PBEsol gives YAlSc4In2N8 in C2/m an electron effective mass m* of 0.38 m_e. r2SCAN predicts that Ga3In2AlP6 in Cm has a calculated density of 4.054 g cm⁻³, an average nearest-neighbor distance ⟨dNN⟩ of 2.327 angstrom, an a of 13.34 angstrom, a b lattice parameter of 3.939 angstrom, a lattice constant c of 11.30 angstrom and a ∠(a, c) of the conventional cell of 116.0 degrees. LDA predicts that Hg substituting for In (site 1 of 2) in InGaAlN3 in P3m1 (1 in 6) (remark: doubtful: it includes the strain energy of another functional's geometry) has a substitution energy of 2.89 eV. r2SCAN gives a neutral Y vacancy in YAlO3 in Imma (40-atom cell) a mean radial displacement of the defect's first coordination shell (positive outward) of 0.126 angstrom and a largest atomic shift in the host crystal of 0.158 angstrom.